Calculated properties

Na₂TeO₂F₄ (P4₂/mnm)
functional: r²SCAN+rVV10
volume per atom: 13.7 Å3/atom

LiMg₂InTe₄ (I4̄2m)
functional: r²SCAN+rVV10
volume per atom: 33.3 Å3/atom